Simulation summary

MoC(11-20)/B(10-11) interface by r2SCAN+rVV10 → shortest nearest-neighbour distance across the interface 1.56 Å, interface dipole potential step ΔV -0.229 eV
Bi(01-12)/NiWO4(010) contact by r2SCAN+rVV10 with HSE06 band edges (remark: this method failed a lab check: a barrier's change between two metals on one substrate) → n-type barrier height 1.20 eV, p-type barrier height 2.69 eV
Cu(110)/NbFeSb(110) interface by r2SCAN+rVV10 (remark: this method failed a lab check: work of separation) → ideal work of separation (W_sep) 3.10 J m⁻²
Nb(110)/1L MoS2 junction by r2SCAN+rVV10 with HSE06 band edges (remark: the sheet didn't stay whole; this method failed a lab check: a barrier's change between two contacts, against spectra) → n-type barrier height 0.819 eV, p-type barrier height 1.26 eV